First-principles data

Within hybrid DFT (HSE06), a (010) slab of Ir2Mo (space group Cmcm, orthorhombic) (d_slab = 14.3 Å) is found to have a calculated E_gap of 0.00 eV.